PBEsol predicts that the Ag_Pd defect (site 2 of 3) in Ba2Pd4As3Bi in C222, orthorhombic (1/12 substitution) has a substitutional energy of 0.57 eV.
PBEsol gives the Zr_Y defect (8-fold site) in Mn5Si3-type Y5Si3 (1/20 substitution) a substitutional energy of 0.13 eV.
WC gives the S_P defect (next to 2 Pd and 2 Si) in PdSi2P3 in Imm2, orthorhombic (1/15 substitution) (remark: doubtful: it includes the strain energy of another functional's geometry) a substitutional energy of -0.04 eV.
MACE-MPA-0 (machine-learned potential) gives the As_P defect (3-fold site) in BaP3 in C2/m, monoclinic (1/24 substitution) a substitutional energy of 0.29 eV.
r2SCAN+rVV10 predicts that the Ag_Cu defect in Cu2CdSnSe2Te2 in Fmm2, orthorhombic (1/8 substitution) has a substitutional energy of 0.15 eV.
r2SCAN+SOC gives Ti substituting for Zr in ZrMnFeP2 in I-4m2 (1 in 5) a substitutional energy of 0.99 eV.
vdW-DF predicts that the Cd_Si defect in FeB-type TiSi (1/16 substitution) (remark: doubtful: it includes the strain energy of another functional's geometry) has a substitutional energy of 2.22 eV.
HSE06+D3(BJ) predicts that the Br_S defect (site 4 of 4) in Ta2NbWS8 in Pmm2, orthorhombic (1/32 substitution) (remark: doubtful: it includes the strain energy of another functional's geometry) has a substitutional energy of -0.12 eV.